Task: estimate the DFT (PBEsol) result for a Mn_Ni center in GaNi₄Sc (space group F-43m, #216) (substituted fraction x = 1/16).
Answer: energy of substitution 0.52 eV

Task: estimate the MACE-MPA-0+D3(BJ) (machine-learned potential) result for an O_S center (site 2 of 3) in Cu₂S₃SeSnZn (space group P1, #1) (substituted fraction x = 1/12).
Answer: energy of substitution -0.72 eV

Q: What does MACE-MPA-0 (machine-learned potential) give for vanadium on the Ta site in NiTa (space group P4/nmm, #129) (substituted fraction x = 1/16)?
A: The energy of substitution is 0.45 eV.

Q: What does DFT (LDA) give for a Sb_Zn center (site 2 of 2) in As₂Zn (space group P2₁/c, #14) (substituted fraction x = 1/8) (remark: doubtful: it includes the strain energy of another functional's geometry)?
A: The energy of substitution is 1.70 eV.

Task: estimate the DFT (PBEsol) result for a Bi_Sn center in Ag₄Se₅Sn₂ (space group C2/m, #12) (substituted fraction x = 1/6).
Answer: energy of substitution 0.14 eV

Task: estimate the PET-OMat-S (machine-learned potential) result for a Sc_Ca center in AlCa₂Zn₇ (space group P-4m2, #115) (substituted fraction x = 1/8).
Answer: energy of substitution 0.17 eV

Q: What does MACE-MPA-0 (machine-learned potential) give for Ga substituting for B in Sc2Rh5ZnB2 (space group P4/mbm) (1 in 8)?
A: The energy of substitution is 1.16 eV.

Task: estimate the DFT (PBEsol) result for a Br_B center in AlB2-type B₂Ta (space group P6/mmm, #191) (substituted fraction x = 1/16).
Answer: energy of substitution 8.75 eV

Task: estimate the MACE-MPA-0 (machine-learned potential) result for a Cl_N center (site 2 of 2) in CN₃Nb₈ (space group P-3m1, #164) (substituted fraction x = 1/12).
Answer: energy of substitution 4.05 eV

Task: estimate the DFT (LDA) result for Sb substituting for Se (site 3 of 3) in a sheet of In4Se3S (1 in 12) (remark: doubtful: it includes the strain energy of another functional's geometry).
Answer: energy of substitution 2.18 eV

Q: What does hybrid DFT (HSE06) give for a Si_Al center (site 1 of 5) in Ag₄Al₅Ni (space group Pm, #6) (substituted fraction x = 1/20)?
A: The energy of substitution is 1.09 eV.

Q: What does vdW-DF2 give for a Ta_Y center in Mg₂Y (space group I4₁/amd, #141) (substituted fraction x = 1/8) (remark: doubtful: it includes the strain energy of another functional's geometry)?
A: The energy of substitution is 1.40 eV.

Task: estimate the r²SCAN+D3(BJ)-ATM+SOC result for a Ga_Sb center in rhombohedral Sb₂Te₃ (substituted fraction x = 1/14) (remark: doubtful: it includes the strain energy of another functional's geometry).
Answer: energy of substitution -0.06 eV

Q: What does optB88-vdW give for I substituting for Se in TiSe (space group P-6m2) (1 in 18) (remark: doubtful: it includes the strain energy of another functional's geometry)?
A: The energy of substitution is 2.17 eV.

Q: What does SevenNet-l3i5 (machine-learned potential) give for Zr substituting for Ta in Ta3Al (space group Pm-3n) (1 in 24)?
A: The energy of substitution is 0.26 eV.

Q: What does MACE-MPA-0 (machine-learned potential) give for Al substituting for B in YbBO3 (space group R-3c) (1 in 8)?
A: The energy of substitution is -0.69 eV.